First-principles data

According to DFT-r2SCAN, Ba2CaCu2HgO6 (P4/mmm) has a density ρ of 6.41 g cm⁻³, an energy relative to competing phases of 0 meV/atom and a cohesive energy of the solid of 4.51 eV/atom.

At the DFT-r2SCAN level, Ti$_{6}$O$_{2}$N (#162) shows a magnetization M of 0.00 μ_B/atom.

At the DFT-r2SCAN level, the (10$\bar{1}$0) face of wurtzite cadmium sulfide (#186) shows an ionization potential of 6.20 eV. Measurements on CdS (P63mc) find an ionisation energy of 7.21 eV.

At the DFT-r2SCAN level, Co2Si-type dinickel germanide shows a volume of 11.6 A^3/atom.

At the DFT-HSE06 level, aluminum arsenate (#109) shows a calculated smallest direct band-gap energy E$_{g}$,dir of 2.90 eV.

According to DFT-PBEsol, Hf$_{2}$Ti$_{3}$Ga$_{4}$ (#63) has a magnetization M of 0.00 μ_B/atom.

According to AFQMC on cohesion (against r2SCAN), CaCu2Se2 (P-3m1) has an AFQMC correction to the cohesive energy of -0.18 eV/atom.

At the DFT-r2SCAN level, NiAs-type platinum monobismuthide shows a ΔE$_{f}$ of -0.28 eV/atom.

At the DFT-r2SCAN level, the (01$\bar{1}$5) face of MgZnTi$_{2}$O$_{6}$ (#146) shows a γ$_{surf}$ of 1.23 J/m².

At the DFT-r2SCAN level, Mg$_{3}$Ag$_{7}$Hg$_{2}$ (#123) shows an incompressibility of 78 GPa.

According to r2SCAN+rVV10, In$_{2}$AlAsSe$_{3}$ (#8) has a rigidity modulus of 19 GPa and a tensile modulus of 47 GPa.

At the DFT-r2SCAN level, Li$_{2}$CdGeS$_{4}$ (#82) shows a rigidity modulus of 18 GPa and a tensile modulus of 47 GPa.

At the DFT-r2SCAN level, the (021) face of Hf$_{2}$ZrO (#9) shows a γ$_{surf}$ of 1.93 J/m².

According to DFT-r2SCAN, the (111) face of CrGa$_{4}$ (#229) (NM calculation) has a γ$_{surf}$ of 1.66 J/m².

At the r2SCAN+U level, α-Cu3V2O8 (P-1) shows a rigidity modulus of 34 GPa and a tensile modulus of 86 GPa.

According to r2SCANh, ordered In$_{2}$Se$_{0.5}$S$_{2.5}$ (#74) has a calculated smallest direct band-gap energy E$_{g}$,dir of 1.61 eV, a calculated band gap including spin-orbit coupling of 1.52 eV, a density ρ of 4.80 g cm⁻³ and an energy relative to competing phases of -2 meV/atom.